When magnesium cadmium zinc telluride (Mg2CdZnTe4) (space group Pmm2) is calculated with r2SCAN meta-GGA (remark: without LO-TO splitting), the highest phonon wavenumber at q = 0 (without LO–TO splitting) is 264 cm-1.

When aluminum monoselenide (space group R-3m) (on the lattice of AlTe) is calculated with rev-vdW-DF2 (remark: without LO-TO splitting), the highest phonon wavenumber at q = 0 (without LO–TO splitting) is 412 cm-1.